Calculated properties

Ca4IrIn (P-1) | r2SCAN | average volume per atom: 29.7 A^3/atom
KNa3GeNb2TeO12 (C2/m) | r2SCAN | net magnetic moment μ: 0.00 μ_B/atom
Hf2N2Te (P42/nmc), carriers: holes | HSE06 with spin-orbit coupling where it matters, at 300 K | density of states effective mass of holes calculated with the HSE06 hybrid functional: 1.92 m_e
CdGaAlSe4 (I-4), (102)-oriented surface | r²SCAN+rVV10 | surface energy σ: 0.67 J m⁻²
MoFeAs2 (P21/m) | r2SCAN | net magnetic moment μ: 0.00 μ_B/atom
Mn2GaB2 (Cmmm), elements: metals | r2SCAN | ΔE for the lowest-energy site swap of two unlike atoms: 2.31 eV
Cs6Sb2Se7 (P21/m) | HSE06+D3 | net magnetic moment μ: 0.00 μ_B/atom
In2(CN2)3 (R-3c) | DD-r²SCANH with spin-orbit coupling | DD-r2SCANH minimum direct gap minus fundamental gap: 0.00 eV
PbScIn9Hf(BO3)12 (P3), (0001)-oriented surface | r2SCAN (remark: may be polar) | surface energy σ: 0.53 J m⁻²
Rb2SnTe3 (C2/m) | r²SCAN+rVV10 | formation enthalpy: -0.81 eV atom⁻¹
K2Na4RaBa2O6 (P-3m1) | r²SCAN+rVV10 | average volume per atom: 18.4 A^3/atom
Cu2CdAl3PS5 (P-4) | the study of doping limits (r²SCAN, against HSE06's band edges) | p-type pinning level E_pin − E_VBM: 1.12 eV | n-type doping limit below the conduction band minimum: 1.08 eV | minimum of the electron and hole doping limits: 1.08 eV